Calculated properties

We ran r²SCAN+rVV10 on a (0 1 0)-oriented surface of Sc<sub>4</sub>Fr<sub>2</sub>O<sub>7</sub> [P2<sub>1</sub>/c, monoclinic] and found that its ionization potential is 3.33 eV.